Calculated properties

When CrHfNSe2 in R-3m is calculated with r2SCAN+rVV10 (remark: the magnetic order is undecided), the maximum local moment m_max is 2.91 μB, the volume magnetization μ0M is 0.40 T and the energy of the lowest non-ferromagnetic order relative to the ferromagnetic state is 0.0 meV per magnetic atom.